Computed values

When a single Ag adatom on Ta(110) under 3% of biaxial tension is calculated with transition-state theory on PBEsol with r2SCAN+rVV10's prefactor (remark: not checked against measurements), the per-path rate constant for hopping in the lowest-barrier direction at 25 °C is 5.4e+06 s⁻¹, the per-path rate constant for hopping in the lowest-barrier direction at 100 °C is 6.1e+07 s⁻¹, the per-path rate constant for hopping in the lowest-barrier direction at 250 °C is 9.7e+08 s⁻¹ and the per-path rate constant for hopping in the lowest-barrier direction at 400 °C is 4.5e+09 s⁻¹.
When an isolated O adatom on Ag(110) is calculated with transition-state theory on PBEsol with r2SCAN+rVV10's prefactor (remark: the same calculation in r2SCAN+rVV10 missed its lab check on barriers), the per-path rate constant for hopping in the lowest-barrier direction at 25 °C is 5.5e+10 s⁻¹.
When an isolated F adatom on Os(0001) is calculated with transition-state theory on RPBE with r2SCAN+rVV10's prefactor (remark: the same calculation in r2SCAN+rVV10 missed its lab check on barriers), the per-path rate constant for hopping in the lowest-barrier direction at 25 °C is 1.5e+08 s⁻¹, the per-path rate constant for hopping in the lowest-barrier direction at 100 °C is 1.2e+09 s⁻¹, the per-path rate constant for hopping in the lowest-barrier direction at 250 °C is 1.3e+10 s⁻¹ and the per-path rate constant for hopping in the lowest-barrier direction at 400 °C is 4.9e+10 s⁻¹.
We ran transition-state theory on RPBE with r2SCAN+rVV10's prefactor on isolated Ti(ads) on biaxially strained Cu(111) (ε = −3%, compressive) (remark: not checked against measurements; only a scale, as the barrier is under 3 kT) and found that its per-path rate constant for hopping in the lowest-barrier direction at 25 °C is 1.2e+12 s⁻¹, its per-path rate constant for hopping in the lowest-barrier direction at 100 °C is 1.3e+12 s⁻¹, its per-path rate constant for hopping in the lowest-barrier direction at 250 °C is 1.4e+12 s⁻¹ and its per-path rate constant for hopping in the lowest-barrier direction at 400 °C is 1.4e+12 s⁻¹.
When a single In adatom on θ-TaN(0001) where NH fills every position of the next N is calculated with transition-state theory on RPBE with rev-vdW-DF2's prefactor (remark: the same calculation in r2SCAN+rVV10 missed its lab check on barriers; an idealized termination; only a scale, as the barrier is under 3 kT), the per-path rate constant for hopping in the lowest-barrier direction at 25 °C is 1.1e+11 s⁻¹, the per-path rate constant for hopping in the lowest-barrier direction at 100 °C is 2e+11 s⁻¹, the per-path rate constant for hopping in the lowest-barrier direction at 250 °C is 3.9e+11 s⁻¹ and the per-path rate constant for hopping in the lowest-barrier direction at 400 °C is 5.6e+11 s⁻¹.
When an isolated Pt adatom on Pt(111) with 0.25 ML S is calculated with transition-state theory on r2SCAN+rVV10 (remark: not checked against measurements; the program warned about an electronic state; the added element's arrangement is assumed), the per-path rate constant for hopping in the lowest-barrier direction at 25 °C is 30000 s⁻¹, the per-path rate constant for hopping in the lowest-barrier direction at 100 °C is 1.1e+06 s⁻¹, the per-path rate constant for hopping in the lowest-barrier direction at 250 °C is 6.8e+07 s⁻¹ and the per-path rate constant for hopping in the lowest-barrier direction at 400 °C is 6.7e+08 s⁻¹.
We ran transition-state theory on PBEsol with r2SCAN+rVV10's prefactor on a single Pb adatom on monolayer WS2 (remark: the same calculation in r2SCAN+rVV10 missed its lab check on barriers) and found that its per-path rate constant for hopping in the lowest-barrier direction at 25 °C is 2.3e+08 s⁻¹, its per-path rate constant for hopping in the lowest-barrier direction at 100 °C is 1.1e+09 s⁻¹, its per-path rate constant for hopping in the lowest-barrier direction at 250 °C is 6.4e+09 s⁻¹ and its per-path rate constant for hopping in the lowest-barrier direction at 400 °C is 1.7e+10 s⁻¹.
We ran transition-state theory on r2SCAN+rVV10 on a single In adatom on TiN(111) with 1 ML of O occupying the sites of the next N layer (remark: this method missed its lab check on barriers; an idealized termination; only a scale, as the barrier is under 3 kT) and found that its per-path rate constant for hopping in the lowest-barrier direction at 25 °C is 1.2e+11 s⁻¹, its per-path rate constant for hopping in the lowest-barrier direction at 100 °C is 1.9e+11 s⁻¹, its per-path rate constant for hopping in the lowest-barrier direction at 250 °C is 3.1e+11 s⁻¹ and its per-path rate constant for hopping in the lowest-barrier direction at 400 °C is 4.1e+11 s⁻¹.
When an isolated V adatom on Ir(111) is calculated with transition-state theory on RPBE with r2SCAN+rVV10's prefactor (remark: the same calculation in r2SCAN+rVV10 missed its lab check on barriers), the per-path rate constant for hopping in the lowest-barrier direction at 25 °C is 36000 s⁻¹, the per-path rate constant for hopping in the lowest-barrier direction at 100 °C is 1.6e+06 s⁻¹, the per-path rate constant for hopping in the lowest-barrier direction at 250 °C is 1.3e+08 s⁻¹ and the per-path rate constant for hopping in the lowest-barrier direction at 400 °C is 1.4e+09 s⁻¹.
When an isolated Co adatom on Fe(100) is calculated with transition-state theory on r2SCAN+rVV10 with RPBE's prefactor (remark: this method missed its lab check on barriers), the per-path rate constant for hopping in the lowest-barrier direction at 25 °C is 7.7e-07 s⁻¹, the per-path rate constant for hopping in the lowest-barrier direction at 100 °C is 0.0045 s⁻¹, the per-path rate constant for hopping in the lowest-barrier direction at 250 °C is 89 s⁻¹ and the per-path rate constant for hopping in the lowest-barrier direction at 400 °C is 21000 s⁻¹.
When an isolated Sb adatom on Pd(111) is calculated with transition-state theory on PBEsol (remark: the same calculation in r2SCAN+rVV10 missed its lab check on barriers), the per-path rate constant for hopping in the lowest-barrier direction at 25 °C is 9.6e+09 s⁻¹, the per-path rate constant for hopping in the lowest-barrier direction at 100 °C is 2.9e+10 s⁻¹ and the per-path rate constant for hopping in the lowest-barrier direction at 250 °C is 1e+11 s⁻¹.
We ran transition-state theory on r2SCAN+rVV10 with RPBE's prefactor on an isolated Cr adatom on Ni(111) (remark: this method missed its lab check on barriers; only a scale, as the barrier is under 3 kT) and found that its per-path rate constant for hopping in the lowest-barrier direction at 25 °C is 2.6e+11 s⁻¹, its per-path rate constant for hopping in the lowest-barrier direction at 100 °C is 3.7e+11 s⁻¹, its per-path rate constant for hopping in the lowest-barrier direction at 250 °C is 5.6e+11 s⁻¹ and its per-path rate constant for hopping in the lowest-barrier direction at 400 °C is 7e+11 s⁻¹.
When a single Hf adatom on monolayer MoTe2 is calculated with transition-state theory on rev-vdW-DF2 with r2SCAN+rVV10's prefactor (remark: the same calculation in r2SCAN+rVV10 missed its lab check on barriers; the adatom is metastable, as it's lower once it enters or rearranges the surface; assumes that the spin changes freely along the path), the per-path rate constant for hopping in the lowest-barrier direction at 25 °C is 36 s⁻¹, the per-path rate constant for hopping in the lowest-barrier direction at 100 °C is 5700 s⁻¹, the per-path rate constant for hopping in the lowest-barrier direction at 250 °C is 1.8e+06 s⁻¹ and the per-path rate constant for hopping in the lowest-barrier direction at 400 °C is 4.5e+07 s⁻¹.
We ran transition-state theory on PBEsol with r2SCAN+rVV10's prefactor on an individual Au atom on an uncovered InP(110) substrate (remark: the same calculation in r2SCAN+rVV10 missed its lab check on barriers; the program warned about an electronic state; only a scale, as the barrier is under 3 kT) and found that its per-path rate constant for hopping in the lowest-barrier direction at 100 °C is 1.1e+11 s⁻¹, its per-path rate constant for hopping in the lowest-barrier direction at 250 °C is 2.3e+11 s⁻¹ and its per-path rate constant for hopping in the lowest-barrier direction at 400 °C is 3.3e+11 s⁻¹.
We ran transition-state theory on RPBE with PBEsol's prefactor on an isolated Ag adatom on Hf(0001) (remark: the same calculation in r2SCAN+rVV10 missed its lab check on barriers; the slab's magnetism may be an artefact) and found that its per-path rate constant for hopping in the lowest-barrier direction at 25 °C is 2.3e+10 s⁻¹ and its per-path rate constant for hopping in the lowest-barrier direction at 100 °C is 5.2e+10 s⁻¹.
We ran transition-state theory on PBEsol on a single Mg adatom on diamond(111), with one H on each top C atom (remark: the same calculation in r2SCAN+rVV10 missed its lab check on barriers; a barrier under about 0.01 eV isn't resolved; the prefactor is assumed, and may be tenfold off; only a scale, as the barrier is under 3 kT) and found that its per-path rate constant for hopping in the lowest-barrier direction at 25 °C is 6.2e+12 s⁻¹, its per-path rate constant for hopping in the lowest-barrier direction at 100 °C is 7.8e+12 s⁻¹, its per-path rate constant for hopping in the lowest-barrier direction at 250 °C is 1.1e+13 s⁻¹ and its per-path rate constant for hopping in the lowest-barrier direction at 400 °C is 1.4e+13 s⁻¹.